First-principles data

Crystal; Symmetry; Case; Functional; Remark; Result
CuSbTe; Pnma; Mn substituting for Cu, 1 in 8; PBEsol; doubtful: it includes the strain energy of another functional's geometry; substitution energy E_sub 0.70 eV
LuFe4Al8; I4/mmm; neutral aluminum on the iron site, 26-atom supercell; r2SCAN; -; "mean outward displacement of first-shell atoms from the defect site 0.066 Å; maximum change in position of a host atom 0.103 Å"
HfTi4MoN6; C2/m; -; r²SCAN+D3(BJ)-ATM; -; electronic DOS in a window of about ±0.4 eV centered on the Fermi energy 0.393 states/eV per atom
La2IrPd; Fm-3m; (110) surface, 5.0 Å film; SOGGA; -; computed VBM–CBM gap 0.00 eV
BaPd4B; Pnma; (001)-oriented surface, 17.9 Å thick film; HSE06; doubtful: it includes the strain energy of another functional's geometry; surface energy per unit area 0.85 J/m²
SrVNiAs2; I-4m2; copper incorporated on the nickel sublattice, site fraction 1/5; PET-OMat-S (machine-learned potential); -; substitution energy E_sub 0.44 eV
FeNb2O6; C2/m; (001)-oriented surface, 11.9 Å thick film; r²SCAN+rVV10; -; net magnetic moment μ 0.44 μB/atom
Ti3MoC3; Cmcm; silicon incorporated on the carbon sublattice (site 2 of 2), site fraction 1/12; BEEF-vdW; -; electronic DOS in a window of about ±0.4 eV centered on the Fermi energy 0.432 states/eV per atom
Ru4RhPt3; P4mm; (110)-oriented surface, 7.6 Å thick film; r2SCAN; -; surface energy per unit area 2.73 J/m²
Ca2MnNi3As4; C222; phosphorus incorporated on the arsenic sublattice (site 1 of 3), site fraction 1/12; PBEsol; -; "cell parameter a 5.754 Å; lattice constant b 5.763 Å; length of lattice vector c 9.714 Å; mean dopant–neighbour distance over the 4 closest atoms 2.258 Å; atomic volume change ΔΩ/Ω0 -0.815 %"
Mg2LaPt; Cmcm; lithium incorporated on the magnesium sublattice, site fraction 1/12; N12; -; electronic DOS in a window of about ±0.4 eV centered on the Fermi energy 0.600 states/eV per atom
Bi3SbTe6; P21/m; -; r2SCAN; -; bulk modulus 20 GPa